compound & symmetry & case & theory & near-Fermi-level density of states (DOS, window half-width ≈ 0.2 eV) [states/eV per atom] & degree of spin polarisation around E$_{F}$ [%] & largest atomic spin magnetic moment [μ_B] \\
\hline
VZr$_{2}$N$_{3}$ & I4/mmm, tetragonal & in the unit cell of HfZr$_{2}$N$_{3}$ & PBEsol & 0.560 & 38.21 & 1.382 \\